CNTi2 (I41/amd), vacancy-mediated migration of Sb, ordered alloy, substitutional on the Ti site, paired with a Ti vacancy; PBEsol on r2SCAN geometries (remark: the same calculation in r2SCAN missed its lab check; diffusion in real samples may be far faster); activation energy of diffusion with equilibrium vacancies, referenced to bulk Ti: 10.11 eV
amorphous Ga-Zn mixed oxide with a molar Ga-to-Zn ratio of 5:1, O atom (bonded to 3 Ga at 1.86 to 1.90 Å), quenched, defect-free, sample ID 5; r2SCAN (remark: such values missed their lab check; a learned potential made the glass); ¹⁷O C_Q: 6.23 MHz; asymmetry parameter of the nuclear quadrupole interaction: 0.33
CH3Cl adsorbate on Al/Cu-terminated η2-CuAl(001) slab (axes b < c < a); rev-vdW-DF2; ΔE_ZPE upon adsorption: 0.02 eV; net charge of the adsorbed species by Bader analysis: -0.08 e; work function change upon adsorption at one adsorbate per 1.23 nm²: -0.61 eV; highest-frequency harmonic mode of the adsorbate: 3090 cm-1
S at the Σ5 (001) twist grain boundary in fcc Ir, substituting for Ir, 2.71 solute atoms per nm²; PBEsol + Landauer transport (remark: the same calculation in r2SCAN missed its lab check on pure metals' clean boundaries; the solute changed the boundary's structure; may not be converged); segregation-induced change in GB specific resistance: 0.177 fΩ m²; resistance-area product: 0.778 fΩ m²; electron reflection coefficient R (mean): 61.3 %; conductance per area from the Landauer formula: 0.7888 ×10¹⁵ S/m²
zinc-blende GaP (F-43m), point defect Rh_Ga, total spin moment of 1 μB in the +1 charge state and 0 μB in the 0 charge state; DD-r2SCAN (remark: the spin is unsure; a lower electronic state was found; the carrier changes its orbital on the way; from an extrapolated curve; such barriers missed their lab check, and real ones can be far lower); ΔEb for hole capture, q = 0 (classical, from potential energy curves along the configuration coordinate): 0.14 eV
MoO2I2 on the (321) surface of molybdenum precovered with 7.2 CO species per nm², slab area 1.11 × 10⁻¹⁴ cm² per cell; rev-vdW-DF2 (remark: the layer rearranges into a higher form than its reference, and a lower one may exist; it may split as it lands); shortest Mo(adsorbate)–Mo(surface) bond length: 2.53 Å; smallest bond length between I of the adsorbate and Mo of the surface: 2.77 Å; smallest bond length between O of the adsorbate and Mo of the surface: 2.02 Å; longest molybdenum-iodine bond length in the adsorbate: 3.13 Å; longest molybdenum-oxygen bond length in the adsorbate: 2.08 Å
Ga2O3 in the amorphous state, Ga atom (bonded to 4 O and 1 H; to 4 O without the defect; 1.85 Å from the defect) at interstitial H (charge -1; as H on metal; nearest metals Ga at 1.6 Å, Ga at 1.8 Å, Ga at 2.8 Å, Ga at 2.8 Å and Ga at 3.0 Å); HSE06 on r2SCAN geometries (remark: such values missed their lab check; a learned potential made the glass; usually not the lowest form at this charge; includes a lasting rearrangement of the glass); ⁷¹Ga quadrupolar coupling constant C_Q: 14.9 MHz
anatase O2Ti, point defect Vac_Ti, M_tot = 1 μ_B at q = -1, M_tot = 0 μ_B at q = -2, metastable state at q = -1; DD-r2SCAN + one-dimensional multiphonon theory with HSE06 coupling (remark: one charge is never the lowest (negative U); the carrier changes its orbital on the way; the host also self-traps holes; from an extrapolated curve; near or past the s-wave limit, so it only shows fast capture; such values missed their lab check badly, and real capture can be far faster); σp(T = 300 K) for direct multiphonon capture of a hole at a defect of charge -2: 9.1e-14 cm²